Calculated properties

Formula; Symmetry; Case; Functional; Remark; Result
wurtzite AlN; -; Zn_Al-Be_Al complex, charge +1, spin 3/2, about Cs symmetry, nucleus: N with 3 Al at 1.89 Å, with the most spin; hybrid DFT (HSE06); "a lower, rearranged state exists; a state with opposed spins is lower; the ground state is unsure"; "¹⁴N Fermi contact hyperfine constant 7.50 MHz; ¹⁴N anisotropic hyperfine constant b (A∥ = a + 2b) 11.9 MHz; quadrupolar coupling constant CQ for nitrogen-14 5.73 MHz; η 0.01; atomic spin population (Voronoi partitioning) 0.776 electrons; spin-up minus spin-down s occupation in the atom's PAW sphere 0.018 electrons"
wurtzite GaN; -; N_Ga, charge -2, spin 1, about C1 symmetry, nucleus: N with 1 N at 1.27 Å and 2 Ga at 1.91 to 1.92 Å, 1.27 Å from the atom with the most spin; r2SCAN on HSE06 geometries; "the state is in doubt; the ground state is unsure; in a test radical the isotropic part was over 25% off the all-electron value"; "¹⁴N Fermi contact hyperfine constant 16.8 MHz; ¹⁴N anisotropic hyperfine constant b (A∥ = a + 2b) 9.03 MHz"
h-BN; P6_3/mmc, no. 194; N_B-C_B complex, at the measured lattice, charge 0, spin 1/2, about C1 symmetry, nucleus: N with 1 C at 1.28 Å and 1 B at 1.44 Å, 2.21 Å from the atom with the most spin; r2SCAN on HSE06 geometries; in a test radical the isotropic part was over 25% off the all-electron value; "¹⁴N Fermi contact hyperfine constant 35.8 MHz; ¹⁴N anisotropic hyperfine constant b (A∥ = a + 2b) 4.01 MHz"
m-O2Zr; -; N_O-Cl_O complex, charge -1, spin 1/2, on the O site with 4 Zr at a mean 2.21 Å and the O site with 3 Zr at a mean 2.09 Å, about C1 symmetry, nucleus: N with 4 Zr at 2.13 to 2.24 Å, part of the defect, 4.81 Å from the atom with the most spin; r2SCAN on HSE06 geometries; in a test radical the isotropic part was over 25% off the all-electron value; "¹⁴N Fermi contact hyperfine constant -0.06 MHz; ¹⁴N anisotropic hyperfine constant b (A∥ = a + 2b) -0.02 MHz"